DFT results

| compound | system | theory | remark | C_Q (e²qQ/h) of ⁶⁷Zn [MHz] |
|---|---|---|---|---|
| InGaZnO4 (amorphous) | Zn atom (bonded to 4 O; to 5 O without the defect; 1.80 Å from the defect) at an O vacancy (charge 0; the missing O was bonded to 1 In and 3 Zn; nearest metals In at 1.6 Å, Zn at 1.8 Å, Zn at 2.2 Å, Zn at 2.6 Å and In at 3.2 Å) | LAK on r²SCAN geometries | such values missed their lab check; a learned potential made the glass | -12.7 |